{"formula": "a-Ti0.62(Si,Ge)0.38/Si0.5Ge0.5 contact sample #2 with Si-site As (plane 2, site #3, neighbors 1 × Ti, 2 × Ge, 2 × Si)", "xc": "r2SCAN (our DFT code, on VASP's structure)", "energy change on segregation from the bulk [eV]": -0.84, "ΔΦ_Bn [eV]": -0.039}
{"formula": "interstitial Sb in the amorphous film of an a-Zr0.50Si0.50/Si contact (site 2, 4 Zr and 5 Si neighbors, sample 2)", "xc": "r2SCAN (VASP, relaxed)", "energy change on segregation from the bulk [eV]": -1.14, "ΔΦ_Bn [eV]": -0.004, "dopant-induced volume change ΔV [Å³]": 19.5}
{"formula": "wide sample 3 of the a-Ti0.50(Si,Ge)0.50/Si0.5Ge0.5 contact stack with B in place of Ge in the film (site 3, coordination shell of 4 Ti and 3 Si)", "xc": "r2SCAN (VASP, relaxed, force limit: 0.01)", "energy change on segregation from the bulk [eV]": -0.94, "ΔΦ_Bn [eV]": -0.043, "dopant-induced volume change ΔV [Å³]": -16.8}
{"formula": "Al-on-Ge substitutional defect in the amorphous Ti0.50(Si,Ge)0.50 overlayer on Si0.5Ge0.5 (contact sample 3, site 13, neighbouring atoms: 8 Ti and 1 Si)", "xc": "HSE06+SOC", "energy change on segregation from the bulk [eV]": -0.17, "ΔΦ_Bn [eV]": -0.015}